First-principles data

At the r²SCAN level, LaAgF4 (P4/mmm) shows a bulk elastic modulus of 74 GPa.

According to r²SCAN, CaAl2Te4 (I422) has a bulk elastic modulus of 29 GPa.

According to MACE-MPA-0 (machine-learned potential), cubic Nb4GaO8 (F-43m) has a bulk elastic modulus of 169 GPa.

According to PBEsol, tetragonal Sr2Pd4ZnSi3 (P-4m2) has a bulk elastic modulus of 105 GPa.

According to PET-OMat-S (machine-learned potential), rhombohedral Fe3RhSi4 (R3) has a bulk elastic modulus of 198 GPa.

According to PET-OMat-S (machine-learned potential), orthorhombic Zr4Ga3Al (Pmm2) has a bulk elastic modulus of 107 GPa.

According to MACE-MPA-0 (machine-learned potential), LaYAl2O6 (P-3m1) has a bulk elastic modulus of 148 GPa.

At the vdW-DF level, rhombohedral ZnHfO3 (R3c) shows a bulk elastic modulus of 166 GPa.

At the PET-OMAD-S+D3(BJ) (machine-learned potential) level, monoclinic K2Li2HfSe4 (C2/m) shows a bulk elastic modulus of 40 GPa.

At the rVV10 level, rhombohedral UO2Cl2 (R-3m) shows a bulk elastic modulus of 32 GPa.

At the GFN1-xTB (tight binding) level, trigonal TiCo2NiSi5 (P3m1) shows a bulk elastic modulus of 103 GPa.

At the MACE-MPA-0 (machine-learned potential) level, Pb2Cd2SnSe5 (P-1) (P-1 order with 60% unlike pairs) shows a bulk elastic modulus of 43 GPa.

According to MACE-MPA-0 (machine-learned potential), orthorhombic CoCuAl2 (Imm2) has a bulk elastic modulus of 128 GPa.

At the PBEsol level, monoclinic Mg2Pb2P3As (C2) (lattice parameters set to Mg2Sn2P3As values) shows a bulk elastic modulus of 63 GPa.

At the PET-OMat-S (machine-learned potential) level, trigonal Pb3Au2Zn2P4 (P-3m1) shows a bulk elastic modulus of 65 GPa.

At the PET-OMat-S (machine-learned potential) level, CrMnPt4Al2 (P4mm) shows a bulk elastic modulus of 180 GPa.

At the HSE06 level, hexagonal Ti4AlGeC2 (P-6m2) shows a bulk elastic modulus of 162 GPa.

According to PET-OMat-S (machine-learned potential), trigonal Pt2Pb3 (P-3m1) has a bulk elastic modulus of 63 GPa.

At the PET-OMat-S (machine-learned potential) level, ZnMoO4 (Cmcm) shows a bulk elastic modulus of 58 GPa.

At the PBEsol level, tetragonal Co4Cu3 (I4/mmm) (lattice parameters set to Co4Pt3 values) shows a bulk elastic modulus of 82 GPa.

At the PET-OMat-S (machine-learned potential) level, tetragonal Ta2MnIr2NiZn2 (P-4m2) shows a bulk elastic modulus of 216 GPa.

At the EAM (force field) level, monoclinic PdAuCu3 (C2/c) shows a bulk elastic modulus of 126 GPa.

According to rVV10, trigonal WMo2TaSe8 (P3m1) has a bulk elastic modulus of 50 GPa.

According to MEAM (force field), monoclinic Ni3Co2 (C2/c) has a bulk elastic modulus of 201 GPa.